rev-vdW-DF2 run on HCHO adsorbate on Mo(110) finished: shortest adsorbate-to-substrate C–Mo bond distance = 2.28 Å, shortest adsorbate-to-substrate H–Mo bond distance = 2.08 Å, shortest adsorbate-to-substrate O–Mo bond distance = 2.08 Å, longest intra-adsorbate C-H bond length = 1.15 Å, C-O bond length of the adsorbed species = 1.44 Å